First-principles data

Compound; Symmetry; Case; Functional; Remark; Mass-weighted displacement ΔQ between charge states -3 and -4 [amu^½ Å]; ΔR_max between charge states -3 and -4 [Å]
monoclinic HfO2; P21/c; Re on Hf's site, net spin 0 μB at charge -3 and 1 μB at charge -4, in a metastable form at charge -3; hybrid DFT (HSE06); "one charge is never the lowest (negative U); a lower electronic state was found"; 2.52; 0.17